{"formula": "orthorhombic Mn₃Zn₅", "sg": "Cmmm, No. 65", "xc": "DFT (r2SCAN)", "permittivity at 633 nm (ε1)": -6.3, "permittivity at 633 nm (ε2)": 24}
{"formula": "Ca2ZnGe2O7", "sg": "P-421m", "xc": "DFT (r2SCAN)", "shear modulus [GPa]": 18.3, "Young's modulus [GPa]": 51.4, "Poisson ratio": 0.40, "density [g/cm³]": 4.10, "hydrostatic bulk modulus [GPa]": 88.3, "universal anisotropy index": 7.1}
{"formula": "trigonal Hf₆N", "sg": "P3̄1c, No. 163", "xc": "DFT (r2SCAN)", "volume [Å³/atom]": 19.6}
{"formula": "rock salt strontium sulphide", "sg": "Fm3̄m, No. 225", "xc": "r2SCAN+rVV10", "nearest neighbours (Sr–S) [Å]": 3.01}
{"formula": "LiTiO(AsO4)", "sg": "Pnma", "xc": "DFT (r2SCAN)", "quadrupole coupling size (Ti) [MHz]": 26.2, "highest NQR line (Ti) [MHz]": 5.62, "field gradient Vzz (As) [×10²¹ V/m²]": 1.17, "field gradient's asymmetry (As)": 0.71, "quadrupole coupling size (As) [MHz]": 8.83, "highest NQR line (As) [MHz]": 4.78}
{"formula": "trigonal PdPt₂Ga₆", "sg": "P3̄m1, No. 164", "xc": "DFT (r2SCAN)", "elastic constant (C11) [GPa]": 158, "elastic constant (C12) [GPa]": 112, "elastic constant (C13) [GPa]": 108, "elastic constant (C33) [GPa]": 164, "elastic constant (C44) [GPa]": 20.7, "elastic constant (C14) [GPa]": -8.0}
{"formula": "tetragonal Ti₂FeRh", "sg": "P4/mmm, No. 123", "xc": "DFT (r2SCAN)", "electrons per atom (filled shells, Ti 3d)": 2.8, "band centre from the Fermi level (filled shells, Ti 3d) [eV]": -2.50, "electrons per atom (filled shells, Fe 3d)": 6.9, "band centre from the Fermi level (filled shells, Fe 3d) [eV]": -2.19, "electrons per atom (filled shells, Rh 4d)": 8.3, "band centre from the Fermi level (filled shells, Rh 4d) [eV]": -3.60}
{"formula": "monoclinic Tl₂CeInCl₆", "sg": "P2₁/c, No. 14", "xc": "r2SCAN+U", "formation energy [eV/atom]": -1.74}
{"formula": "Sc2Pd2Sn", "sg": "R-3m", "xc": "DFT (r2SCAN)", "quadrupole coupling size (Pd) [MHz]": 72.6, "highest NQR line (Pd) [MHz]": 21.8, "field gradient Vzz (Sn) [×10²¹ V/m²]": -4.93, "field gradient's asymmetry (Sn)": 0.00}
{"formula": "Pt2Zn3", "sg": "C2/m", "xc": "DFT (r2SCAN)", "states at the Fermi level per eV per atom of its element (Pt 5d)": 0.23, "states at the Fermi level per eV per atom of its element (Zn 3d)": 0.009}
{"formula": "monoclinic Li₃Ti₂V₂O₈", "sg": "C2/m, No. 12", "xc": "r2SCAN+U", "formation energy [eV/atom]": -2.72}
{"formula": "tetragonal pentaniobium trisilicide", "sg": "I4/mcm, No. 140", "xc": "DFT (r2SCAN)", "mean interband ε2 from 800 to 2500 nm": 40}
{"formula": "Nd4Al2O9", "sg": "P21/c", "xc": "DFT (r2SCAN)", "electron effective mass [m_e]": 0.55}
{"formula": "monoclinic La₂RhCu", "sg": "P2₁/m, No. 11", "xc": "DFT (r2SCAN)", "elastic constant (C11) [GPa]": 68.5, "elastic constant (C12) [GPa]": 61.5, "elastic constant (C13) [GPa]": 46.8, "elastic constant (C22) [GPa]": 85.8, "elastic constant (C23) [GPa]": 59.9, "elastic constant (C33) [GPa]": 85.2}
{"formula": "C16H8F4N2", "sg": "C2/c", "xc": "r2SCAN with spin–orbit coupling", "r2SCAN gap with the coupling [eV]": 3.23}
{"formula": "orthorhombic TaCuZnGa", "sg": "Pmmm, No. 47", "xc": "DFT (r2SCAN)", "calculated band gap [eV]": 0.00}
{"formula": "monoclinic Mn₅VO₁₂", "sg": "C2/m, No. 12", "xc": "r2SCAN+U+rVV10", "mean Bader basin volume (Mn) [Å³]": 6.8, "mean Bader basin volume (V) [Å³]": 6.8, "mean Bader basin volume (O) [Å³]": 12.4}
{"formula": "BaRh3BAs", "sg": "Cmcm", "xc": "DFT (r2SCAN)", "field gradient Vzz (Ba) [×10²¹ V/m²]": -4.10, "field gradient's asymmetry (Ba)": 0.42, "quadrupole coupling size (Ba) [MHz]": 23.4, "highest NQR line (Ba) [MHz]": 12.0, "field gradient Vzz (B) [×10²¹ V/m²]": 0.14, "field gradient's asymmetry (B)": 0.07}
{"formula": "monoclinic Sc₆Ge₂P₃Se", "sg": "C2/m, No. 12", "xc": "DFT (r2SCAN)", "permittivity at 633 nm (ε1)": 4.8, "permittivity at 633 nm (ε2)": 13}
{"formula": "monoclinic NiCu₅", "sg": "C2/m, No. 12", "xc": "DFT (r2SCAN)", "colour CIELAB (L*)": 84, "colour CIELAB (a*)": 0.00, "colour CIELAB (b*)": 5, "colour CIELAB (C*)": 5}
{"formula": "tetragonal MnPt₄CuGa₂", "sg": "P4/mmm, No. 123", "xc": "DFT (r2SCAN)", "sizes of spin moments (with spin-orbit coupling, Mn) [μB]": 3.94}
{"formula": "monoclinic BaGa₂Si₂O₈", "sg": "C2/c, No. 15", "xc": "DFT (r2SCAN)", "electron density of states mass [m_e]": 0.47, "effective density of conduction states at 300 K [per cm³]": 8e+18, "distance to the next conduction band [eV]": 1.43, "hole mass [m_e]": 40, "hole density of states mass [m_e]": 15, "effective density of valence states at 300 K [per cm³]": 1.5e+21}
{"formula": "monoclinic Nb₂CoP", "sg": "P2₁/m, No. 11", "xc": "DFT (r2SCAN)", "field gradient Vzz (Co) [×10²¹ V/m²]": 2.78, "field gradient's asymmetry (Co)": 0.96, "quadrupole coupling size (Co) [MHz]": 28.2, "highest NQR line (Co) [MHz]": 5.45, "field gradient Vzz (P) [×10²¹ V/m²]": -0.58, "field gradient's asymmetry (P)": 0.39}
{"formula": "rhombohedral Li₈Zn₂Ge₃", "sg": "R3̄c, No. 167", "xc": "DFT (r2SCAN)", "width of hyperbolic range [eV]": 0.36, "mean interband ε2 from 800 to 2500 nm": 2.5}
{"formula": "tetragonal La₂Rh₄AlGe₃", "sg": "P4̄m2, No. 115", "xc": "DFT (r2SCAN)", "nearest neighbours (Rh–Ge) [Å]": 2.49, "nearest neighbours (Rh–Al) [Å]": 2.52, "nearest neighbours (La–Rh) [Å]": 3.24}
{"formula": "tetragonal CoGaAlO₄", "sg": "P4₁22, No. 91", "xc": "r2SCAN+U", "hole mass (in the ab plane) [m_e]": 11, "hole mass (along c) [m_e]": 18}
{"formula": "NiPd3Al4", "sg": "P4/mmm", "xc": "DFT (r2SCAN)", "mean Bader basin volume (Ni) [Å³]": 18.1, "mean Bader basin volume (Pd) [Å³]": 21.5, "mean Bader basin volume (Al) [Å³]": 6.5}
{"formula": "CaAu2Bi", "sg": "Fm-3m", "xc": "DFT (r2SCAN)", "nearest neighbours (Au–Bi) [Å]": 3.11, "nearest neighbours (Ca–Au) [Å]": 3.11}
{"formula": "Sc4Ir2PdGa", "sg": "R-3m", "xc": "DFT (r2SCAN)", "volume [Å³/atom]": 17.4}
{"formula": "monoclinic AuSbSe", "sg": "Cm, No. 8", "xc": "r2SCAN+rVV10", "interband ε2 (3 eV)": 17, "interband ε2 (5 eV)": 6.9}
{"formula": "triclinic Na₆Co(SO₄)₄·4H₂O", "sg": "P1̄, No. 2", "xc": "r2SCAN+U", "magnetic moment [μB/atom]": 0.08}
{"formula": "tetragonal MnAu₅Zn₄", "sg": "P4/mmm, No. 123", "xc": "DFT (r2SCAN)", "volume [Å³/atom]": 15.8}